- hydroxylated α-Al2O3(0001), with 15.3 bridging OH per nm², C atom (in a molecule with no bond to the surface; bonded to 3 H and C) of intact adsorbed Pt(MeCp)Me3, coverage 0.73 per nm²: r2SCAN ΔSCF on r2SCAN+rVV10 geometries (remark: its lab check passed, but had no case like this) E$_B$(C 1s) (adsorbate-free surface E$_{vac}$ = 0, calibrated to one experimental line) 289.81 eV
- oxygen vacancy (V_O) close to the interface between amorphous Y$_2$O$_3$ and amorphous SiO$_2$, 2.7 Å from interface 1 in a-Y$_2$O$_3$, coordinated by 4 Y: r2SCAN (remark: one site in one model; the glass itself may hold the carrier; the defect moves or rebonds away from this site; a lower structure may be missing; the same calculation in HSE06 missed its lab check) (+2/0) charge transition level above the VBM of amorphous Y$_2$O$_3$ 3.28 eV
- bulk crystalline CuCl [F-43m], etch reaction CuCl(s) + Hacac(g) → Cu(acac)(g) + HCl(g): RPBE//r2SCAN+rVV10 (remark: only r2SCAN+rVV10 has a lab check's verdict) net reaction energy per atom removed 1.68 eV
- nitrogen dangling bond with three Ga neighbours plus an added F atom, near the interface of SiO$_2$ grown on the polar faces of Al$_{0.25}$Ga$_{0.75}$N, 1.1 Å inside Al$_{0.25}$Ga$_{0.75}$N from interface 2, SiO$_2$/Al$_{0.25}$Ga$_{0.75}$N on the (000$\bar{1}$) N face: r2SCAN (remark: one site in one model; the site was built around H, so may be tight; a lower structure may be missing; not checked against measurements) binding energy E$_b$ referenced to an isolated F atom, positive for a bound state, with the defect charge unchanged at 0 2.02 eV, energy released on binding a free F atom with the Fermi level in the middle of the Al$_{0.25}$Ga$_{0.75}$N band gap 2.00 eV
- AlN(10-10), with one NH2 on each top Al and one H on each top N, surface N atom (bonded to Al, and to Ti of the adsorbate; accepting an H bond from N; 0.1 Å below the adsorbate-free surface's top heavy atom) beside the adsorbed product of the step N-H* + TiCl4 → N-TiCl3* + HCl, coverage 1.08 per nm²: HSE06 ΔSCF on r2SCAN+rVV10 geometries (remark: its lab check passed, but had no case like this; the product may have lower forms) E$_B$(N 1s) (adsorbate-free surface E$_{vac}$ = 0, calibrated to one experimental line) 399.31 eV, N 1s chemical shift referenced to the substrate's own N 1s line -1.62 eV
- amorphous indium gallium zinc oxide with an atomic ratio of In:Ga:Zn = 1:3:6, In atom (bonded to 5 O and 1 H; to 6 O without the defect; 2.30 Å from the defect) at an O vacancy holding one H (charge +1; as H on metal; the missing O was bonded to 3 In and 1 Zn; nearest metals In at 2.2 Å, In at 2.5 Å, Zn at 2.5 Å, In at 2.5 Å and In at 3.0 Å): HSE06 on r2SCAN geometries (remark: such values missed their lab check, which had only other elements; a learned potential made the glass; the sign means little, as η is near 1) ¹¹⁵In quadrupole coupling C_Q (eQV_zz/h) 198 MHz
- ordered Hf$_{0.5}$Zr$_{0.5}$O$_2$ [Pc, no. 7], Mg$_{\mathrm{Hf}}$–Si$_{\mathrm{Hf}}$ complex, polar orthorhombic phase, Hf and Zr in alternate (001) planes, charge -1, spin 1/2, about C1 symmetry, nucleus: Zr with 7 O at 2.10 to 2.22 Å, 2.15 Å from the atom with the most spin: HSE06 (remark: this charge is never the stable one) Voronoi spin population of the atom -0.008 electrons, atomic s spin population ρ$_s$ (PAW sphere) -0.002 electrons, d contribution to the site's PAW-sphere spin magnetisation -0.007 electrons
- Au [Fm$\bar{3}$m, no. 225], solute Ir atoms: r2SCAN (remark: this method missed its lab check on differences between solutes) equilibrium activation enthalpy of vacancy-assisted diffusion, with its most stable site as the zero of energy 1.91 eV
- 4H-SiC, pair made of magnesium incorporated on the silicon sublattice and vanadium incorporated on the silicon sublattice, 4H polytype, charge 0, spin 1/2, on the hexagonal site of Si and the quasi-cubic site of Si, about C1 symmetry, nucleus: C with 3 Si at 1.82 to 1.83 Å and 1 Mg at 2.08 Å, 3.43 Å from the atom with the most spin: HSE06 carbon-13 contact hyperfine coupling 16.3 MHz, axial component b of the carbon-13 hyperfine tensor (A∥ = a + 2b) 15.5 MHz, Voronoi spin population of the atom 0.151 electrons, atomic s spin population ρ$_s$ (PAW sphere) 0.005 electrons, p-projected spin magnetization within the atom's PAW sphere 0.086 electrons
- Al(EtCp)I adsorbed on Al-terminated Ni2Al3(10-11): rev-vdW-DF2 (remark: this method missed its lab check; some starts fell apart, so it may be short-lived) reaction energy to form it from solid aluminum and gaseous CH$_4$, HI and H$_2$ 4.03 eV
- amorphous In-Ga oxide (In:Ga = 3:1), O atom (of those within 4 Å) whose 1s level changes most at an O vacancy (charge +2): HSE06 on r2SCAN geometries (remark: such values missed their lab check; a learned potential made the glass; some sites aren't minima in HSE06; some sites include a lasting rearrangement of the glass) absolute value of C_Q(¹⁷O), averaged over 35 sites 3.85 MHz, min abs(C_Q) of ¹⁷O over 35 sites 1.13 MHz, ¹⁷O NMR quadrupolar coupling magnitude abs(C_Q), highest of 35 sites 6.37 MHz, standard deviation (1σ) of the magnitude of the ¹⁷O quadrupolar coupling constant C_Q over 35 sites 1.41 MHz, ¹⁷O C_Q magnitude (mean of the 7 sites with 2 In and 1 Ga neighbors) 4.93 MHz, ¹⁷O C_Q magnitude (mean of the 6 sites with 2 In and 2 Ga neighbors) 3.32 MHz
- 1 ML H(fcc)/Ru(0001), Mo atom (in C12H31MoN4, which has no bond to the surface; bonded to 4 N) of reacted Mo(NtBu)2(NMe2)2 (turned into C12H31MoN4 (with H from the slab, with no bond to the surface)), adsorbed at an areal density of 0.63/nm²: r2SCAN on r2SCAN+rVV10 geometries (remark: other products may be lower; a charge-transfer final state, so the main line may lie higher) final-state partial charge on Mo from Bader analysis, including the charge of the core hole 1.74 e, screening electrons gained by the adsorbate with the core hole (Bader count, which overstates charge transfer) 0.94